Simulation summary

Calculations on ordered Mg2Ir2GaSi0.5Ge0.5 [I4mm] with DFT (PBEsol) yield a volume of 17.0 Å³ per atom. Calculations on Cr2Rh3 [I4/mmm] (+2.25% [110]/[001] shear strain) with TPSS yield a computed band gap of 0.00 eV.